Calculated properties

We ran r²SCAN+rVV10 on rescaled rev-vdW-DF2 geometries on Sb in place of one Rh atom 4.0 Å below the Rh(110) surface (remark: the same calculation in rev-vdW-DF2 missed its lab check on pure metals) and found that its formation energy of substitutional Sb at the Rh site relative to SbH3(g) − 3/2 H2(g) and Rh(s) is -1.95 eV and its seg. energy (ref. like site at depth 5.2 Å, negative favors this site) is -0.08 eV.

When the Si-terminated CoSi2(111) surface with one Si atom at 1.5 Å depth replaced by Mg is calculated with r²SCAN+rVV10 on rescaled rev-vdW-DF2 geometries (remark: the same calculation in rev-vdW-DF2 missed its lab check on pure metals; the thin clean slab is slightly more stable with its upper planes slid; metastable, as the impurity lies lower away from the site), the substitution energy of Mg for Si relative to bulk Mg and bulk Si is 1.61 eV and the seg. energy (ref. like site at depth 6.1 Å, negative favors this site) is 0.10 eV.

We ran rev-vdW-DF2 on the Cl_Ti defect 1.3 Å beneath the Al-terminated (110) surface of Al3Ti (Cl moves off-site on relaxation) (remark: this method missed its lab check on pure metals; metastable, as the impurity lies lower away from the site) and found that its reaction energy for substituting Cl for Ti, consuming HCl(g) and yielding ½ H2(g) and Ti(s) is 1.38 eV and its seg. energy (ref. like site at depth 4.0 Å, negative favors this site) is -1.43 eV.

When the Mg_Ta defect 0.8 Å beneath the Si-terminated (10-12) surface of TaSi2 is calculated with RPBE on rescaled rev-vdW-DF2 geometries (remark: the same calculation in rev-vdW-DF2 missed its lab check on pure metals), the substitution energy of Mg for Ta relative to bulk Mg and bulk Ta is 1.03 eV and the seg. energy (ref. like site at depth 4.2 Å, negative favors this site) is -1.77 eV.

We ran RPBE on rescaled rev-vdW-DF2 geometries on S in place of one Mo atom in the top plane of the Mo(110) surface (S relaxes off the site) (remark: the same calculation in rev-vdW-DF2 missed its lab check on pure metals) and found that its S-for-Mo substitutional energy with μ(S) = E(H2S, gas) − E(H2, gas) and μ(Mo) = E(solid Mo) per atom is -1.21 eV and its seg. energy (ref. like site at depth 4.4 Å, negative favors this site) is -2.85 eV.

We ran r²SCAN+rVV10 on rescaled rev-vdW-DF2 geometries on Br substituting for one Al atom in the outermost atomic layer of Al-terminated Al3Ta(110) (Br moves off-site on relaxation) (remark: the same calculation in rev-vdW-DF2 missed its lab check on pure metals) and found that its reaction energy for substituting Br for Al, consuming HBr(g) and yielding ½ H2(g) and Al(s) is -0.25 eV and its seg. energy (ref. like site at depth 5.3 Å, negative favors this site) is -4.52 eV.

We ran RPBE on rescaled rev-vdW-DF2 geometries on substitutional As on the Si site 0.5 Å below the Si/Ti-terminated C54-TiSi2(131) surface (lattice constants ordered a < b < c) (remark: the same calculation in rev-vdW-DF2 missed its lab check on pure metals) and found that its formation energy of substitutional As at the Si site relative to AsH3(g) − 3/2 H2(g) and Si(s) is -0.70 eV and its seg. energy (ref. like site at depth 4.6 Å, negative favors this site) is -0.37 eV.

When Mo-substituted W(110) (one host atom replaced in the top layer) is calculated with BEEF-vdW on rescaled rev-vdW-DF2 geometries (remark: the same calculation in rev-vdW-DF2 missed its lab check on pure metals), the substitution energy of Mo for W relative to bulk Mo and bulk W is -0.20 eV and the seg. energy (ref. like site at depth 4.4 Å, negative favors this site) is -0.18 eV.

When a tetragonal WSi2(112) slab with one atom of its terminating Si plane replaced by I (I moves off-site on relaxation) is calculated with BEEF-vdW on rescaled rev-vdW-DF2 geometries (remark: the same calculation in rev-vdW-DF2 missed its lab check on pure metals), the reaction energy for substituting I for Si, consuming HI(g) and yielding ½ H2(g) and Si(s) is -0.73 eV and the seg. energy (ref. like site at depth 4.4 Å, negative favors this site) is -5.23 eV.

When Na on Ta's site in amorphous Ru50Ta50 (mean over sites) is calculated with RPBE on r²SCAN geometries (remark: not checked against measurements; a learned potential made the glass; only 2 sites gave a value), the substitution energy relative to bulk Na and bulk Ta is 2.70 eV.

When the S_Ru defect 4.3 Å beneath the Al-terminated (100) surface of RuAl is calculated with rev-vdW-DF2 (remark: this method missed its lab check on pure metals), the S-for-Ru substitutional energy with μ(S) = E(H2S, gas) − E(H2, gas) and μ(Ru) = E(solid Ru) per atom is 1.30 eV.

When boron replacing one aluminum atom in the outermost layer of the (110) surface of RhAl terminated by aluminum and rhodium is calculated with rev-vdW-DF2 (remark: this method missed its lab check on pure metals), the formation energy of substitutional B at the Al site relative to BH3(g) − 3/2 H2(g) and Al(s) is 1.57 eV and the seg. energy (ref. like site at depth 4.3 Å, negative favors this site) is -0.16 eV.

We ran r²SCAN+rVV10 on rescaled rev-vdW-DF2 geometries on Ga in place of one Ir atom 2.2 Å below the Ir(111) surface (remark: the same calculation in rev-vdW-DF2 missed its lab check on pure metals) and found that its formation energy of substitutional Ga at the Ir site relative to GaH3(g) − 3/2 H2(g) and Ir(s) is -2.32 eV and its seg. energy (ref. like site at depth 4.4 Å, negative favors this site) is -0.48 eV.

We ran BEEF-vdW on rescaled rev-vdW-DF2 geometries on Si in place of one Al atom in the top plane of the Al/Ni-terminated NiAl(110) surface (remark: the same calculation in rev-vdW-DF2 missed its lab check on pure metals) and found that its substitution energy of Si for Al relative to bulk Si and bulk Al is 0.16 eV and its seg. energy (ref. like site at depth 4.2 Å, negative favors this site) is -0.26 eV.

When the Pt_Al defect 4.4 Å beneath the Al/Ir-terminated (110) surface of IrAl is calculated with BEEF-vdW on rescaled rev-vdW-DF2 geometries (remark: the same calculation in rev-vdW-DF2 missed its lab check on pure metals), the substitution energy of Pt for Al relative to bulk Pt and bulk Al is 3.39 eV.

When the Pd_Ni defect 1.7 Å beneath the Ni/Si-terminated (111) surface of NiSi (unit cell with b < a < c) is calculated with RPBE on rescaled rev-vdW-DF2 geometries (remark: the same calculation in rev-vdW-DF2 missed its lab check on pure metals), the Pd-on-Ni substitutional formation energy E_form with chemical potentials from the elemental solids (Ni ferromagnetic) is 0.14 eV and the seg. energy (ref. like site at depth 4.0 Å, negative favors this site) is -0.07 eV.

We ran rev-vdW-DF2 on Ni in place of one Si atom in the top plane of the Si-terminated PtSi(011) surface (axes b < a < c, Ni relaxes off the site) (remark: this method missed its lab check on pure metals) and found that its E_sub (Ni replacing Si, vs. solid Si and FM solid Ni) is 0.65 eV and its seg. energy (ref. like site at depth 5.1 Å, negative favors this site) is -0.31 eV.

When Pt substituted for one Mo atom 2.3 Å beneath the Mo/Si-terminated tetragonal MoSi2(110) surface is calculated with rev-vdW-DF2 (remark: this method missed its lab check on pure metals), the substitution energy of Pt for Mo relative to bulk Pt and bulk Mo is 1.33 eV and the seg. energy (ref. like site at depth 4.6 Å, negative favors this site) is -0.48 eV.

We ran r²SCAN+rVV10 on rescaled rev-vdW-DF2 geometries on Ag in place of one Ir atom 0.6 Å below the Si-terminated IrSi(011) surface (axes b < a < c) (remark: the same calculation in rev-vdW-DF2 missed its lab check on pure metals) and found that its substitution energy of Ag for Ir relative to bulk Ag and bulk Ir is 1.11 eV and its seg. energy (ref. like site at depth 3.5 Å, negative favors this site) is -0.39 eV.

When the Si-terminated ZrSi2(021) surface with one Si atom at 5.3 Å depth replaced by B (axes c < a < b) is calculated with rev-vdW-DF2 (remark: this method missed its lab check on pure metals), the formation energy of substitutional B at the Si site relative to BH3(g) − 3/2 H2(g) and Si(s) is 0.77 eV.

We ran r²SCAN+rVV10 on rescaled rev-vdW-DF2 geometries on Ga in place of one Co atom 2.1 Å below the Al/Co-terminated CoAl(110) surface (remark: the same calculation in rev-vdW-DF2 missed its lab check on pure metals; the slab may have a lower magnetic state; run without spin, though it may be magnetic; metastable, as a structure with a displaced host atom lies lower) and found that its formation energy of substitutional Ga on the Co site relative to GaH3(g) − 3/2 H2(g) and ferromagnetic Co(s) is -0.35 eV and its seg. energy (ref. like site at depth 4.1 Å, negative favors this site) is -0.88 eV.

When C in place of one Ni atom in the top plane of the ferromagnetic Ni(111) surface (C moves off-site on relaxation) is calculated with RPBE on rescaled rev-vdW-DF2 geometries (remark: the same calculation in rev-vdW-DF2 missed its lab check on pure metals), the substitutional defect formation energy E_f (μ_C from gas-phase CH4 minus 2 H2, μ_Ni from the ferromagnetic elemental solid) is 2.77 eV and the seg. energy (ref. like site at depth 4.0 Å, negative favors this site) is -0.64 eV.

We ran rev-vdW-DF2 on stepped Ru(10-15) with one Ru atom at a depth of 2.3 Å replaced by Br (remark: this method missed its lab check on pure metals; metastable, as the impurity lies over 1 eV lower away from the site) and found that its reaction energy for substituting Br for Ru, consuming HBr(g) and yielding ½ H2(g) and Ru(s) is 3.93 eV and its seg. energy (ref. like site at depth 3.9 Å, negative favors this site) is -0.14 eV.

When N-substituted Ti(0001) (one host atom replaced in the top layer) (N moves off-site on relaxation) is calculated with RPBE on rescaled rev-vdW-DF2 geometries (remark: the same calculation in rev-vdW-DF2 missed its lab check on pure metals; magnetic, but relaxed without spin), the formation energy of substitutional N at the Ti site relative to NH3(g) − 3/2 H2(g) and Ti(s) is -1.28 eV and the seg. energy (ref. like site at depth 4.5 Å, negative favors this site) is -1.22 eV.